Computed values

tetragonal RhPtCu₄ (No. 123), (1 1 0)-oriented surface, 3.8 Å film by r2SCAN meta-GGA → D(E) averaged from about 0.2 eV below to about 0.2 eV above EF 1.034 states/eV per atom
tetragonal Hf₅Se₄ (No. 87), (1 1 0)-oriented surface, 14.6 Å film by HSE06 hybrid DFT → D(E) averaged from about 0.2 eV below to about 0.2 eV above EF 0.391 states/eV per atom
WPd8 (I4/mmm) by SG4 → D(E) averaged from about 0.2 eV below to about 0.2 eV above EF 0.817 states/eV per atom
tetragonal SrScP (No. 129), (1 0 0)-oriented surface, 16.6 Å film by HSE03 → D(E) averaged from about 0.2 eV below to about 0.2 eV above EF 0.642 states/eV per atom
monoclinic Mo₂AsS₂ (No. 11), (0 1 0)-oriented surface, 9.5 Å film by HISS → D(E) averaged from about 0.2 eV below to about 0.2 eV above EF 0.231 states/eV per atom
monoclinic NbMo₃S₄Se₄ (No. 8), two-dimensional structure, 1 layer by DFT-LDA → D(E) averaged from about 0.2 eV below to about 0.2 eV above EF 0.342 states/eV per atom
CaPd4In2 (P42/mnm), (100) surface, 7.8 Å film by r²SCAN+rVV10 (remark: doubtful) → D(E) averaged from about 0.2 eV below to about 0.2 eV above EF 0.461 states/eV per atom
Sc₆Sn₂O, (0001)-cut slab, about 10 Å thick (on the ordered crystal's own axes) by HSE12s → D(E) averaged from about 0.2 eV below to about 0.2 eV above EF 0.863 states/eV per atom
orthorhombic Mg₂In₅Bi (No. 55), (1 0 0)-oriented surface, 13.6 Å film by HSE06 hybrid DFT → D(E) averaged from about 0.2 eV below to about 0.2 eV above EF 0.380 states/eV per atom
monoclinic Au₂Ag₃Zn₆ (No. 12), (1 0 0)-oriented surface, 18.7 Å film by GAM → D(E) averaged from about 0.2 eV below to about 0.2 eV above EF 0.285 states/eV per atom
rhombohedral Ta₂Co₃Au₂ (No. 166), (0001)-oriented surface, 6.6 Å film by DFT (PBEsol) → D(E) averaged from about 0.2 eV below to about 0.2 eV above EF 0.838 states/eV per atom, spin polarization around the Fermi energy -20.72 %, maximum local spin moment 1.315 μB
cubic CrMn₂Si (No. 225), (1 1 0)-oriented surface, 9.8 Å film by r2SCAN meta-GGA (remark: doubtful) → D(E) averaged from about 0.2 eV below to about 0.2 eV above EF 0.688 states/eV per atom, spin polarization around the Fermi energy -33.03 %, maximum local spin moment 2.962 μB
tetragonal TiAl₃N₄ (No. 139) by HSE03 → D(E) averaged from about 0.2 eV below to about 0.2 eV above EF 0.243 states/eV per atom
MgScRhPt (F-43m) by DFT (PBEsol) → D(E) averaged from about 0.2 eV below to about 0.2 eV above EF 0.467 states/eV per atom, average Fermi velocity 4.200 10⁵ m/s, Hill-averaged shear modulus GH 40.23 GPa, isotropic Young's modulus in the Voigt–Reuss–Hill (VRH) scheme 110.5 GPa, elastic constant C11 165.0 GPa, elastic constant C12 134.8 GPa
ScAgZnAl (F-43m), (110) surface, 4.5 Å film by HSE06 hybrid DFT → D(E) averaged from about 0.2 eV below to about 0.2 eV above EF 0.663 states/eV per atom
CeCu2Si2 (I4/mmm) by DFT-LDA → D(E) averaged from about 0.2 eV below to about 0.2 eV above EF 1.661 states/eV per atom
tetragonal BaLa₂O₂ (No. 139) by AM05 → D(E) averaged from about 0.2 eV below to about 0.2 eV above EF 0.894 states/eV per atom
tetragonal RuRh₈ (No. 139), (1 0 0)-oriented surface, 16.0 Å film by DFT (PBEsol) → D(E) averaged from about 0.2 eV below to about 0.2 eV above EF 1.302 states/eV per atom
MnP-type IrSi (Pnma), (110) surface, 9.8 Å film by r²SCAN+D3(BJ) → D(E) averaged from about 0.2 eV below to about 0.2 eV above EF 0.347 states/eV per atom
NbCrGaC (P63mc), (11-20) surface, 6.0 Å film by r2SCAN meta-GGA → D(E) averaged from about 0.2 eV below to about 0.2 eV above EF 0.638 states/eV per atom
cubic Zr₂C (No. 227), (0 0 1)-oriented surface, 9.3 Å film by DFT (PBEsol) → D(E) averaged from about 0.2 eV below to about 0.2 eV above EF 0.632 states/eV per atom
tetragonal Y₃Zn₂Ga (No. 123), (1 1 0)-oriented surface, 5.0 Å film by r2SCAN meta-GGA → D(E) averaged from about 0.2 eV below to about 0.2 eV above EF 1.233 states/eV per atom
orthorhombic Y₂IrSi (No. 38), (0 1 0)-oriented surface, 8.3 Å film by HSE12 → D(E) averaged from about 0.2 eV below to about 0.2 eV above EF 0.432 states/eV per atom
hexagonal ScPdGa (No. 187), (11-20)-oriented surface, 10.9 Å film by r2SCAN meta-GGA → D(E) averaged from about 0.2 eV below to about 0.2 eV above EF 0.669 states/eV per atom